Simulation summary

Ta2InB (space group P63/mmc) by r2SCAN → D(E_F) with spin-orbit interaction 0.24 per eV per atom
ScPt2Zn (space group P4/mmm) by r2SCAN → D(E_F) with spin-orbit interaction 0.23 per eV per atom, atomisation energy per atom including spin-orbit effects 4.95 eV atom⁻¹
La4BiNTe (space group Cmcm, #63) by r2SCAN+rVV10 → D(E_F) with spin-orbit interaction 0.60 per eV per atom
GdPt2Si (space group Pnma, #62) by r2SCAN → D(E_F) with spin-orbit interaction 0.35 per eV per atom
TiMnAu4 (space group P4/mmm, #123) by r2SCAN → D(E_F) with spin-orbit interaction 0.44 per eV per atom
YbAmO4 (space group R-3m) by r2SCAN → D(E_F) with spin-orbit interaction 0.32 per eV per atom
TiTaSn (space group I4/mmm, #139) by r2SCAN → D(E_F) with spin-orbit interaction 0.52 per eV per atom
RhPt7Bi2Sb2 (space group I4/mmm, #139) by r2SCAN → D(E_F) with spin-orbit interaction 0.65 per eV per atom
HfCu2Ga3 (space group Cmmm) by r2SCAN → D(E_F) with spin-orbit interaction 0.31 per eV per atom
TlSr4Fe2O9 (space group Fmm2, #42) by r2SCAN+U → D(E_F) with spin-orbit interaction 0.11 per eV per atom
Ru9Zn7Sb8 (space group Fm-3m) by r2SCAN → D(E_F) with spin-orbit interaction 0.36 per eV per atom
InHfS2 (space group P3m1, #156) by r2SCAN+rVV10 → D(E_F) with spin-orbit interaction 0.41 per eV per atom
V6Al2Sn (space group C2/m, #12) by r2SCAN → D(E_F) with spin-orbit interaction 0.68 per eV per atom
ordered Mg0.5Zn1.5Hf (space group P4/mmm, #123) by r2SCAN → D(E_F) with spin-orbit interaction 0.65 per eV per atom, atomisation energy per atom including spin-orbit effects 3.20 eV atom⁻¹
HfAgB (space group Cmcm, #63) by r2SCAN → D(E_F) with spin-orbit interaction 0.26 per eV per atom
Na2PuHf2Se6 (space group C2/m) by r2SCAN+rVV10 → D(E_F) with spin-orbit interaction 0.35 per eV per atom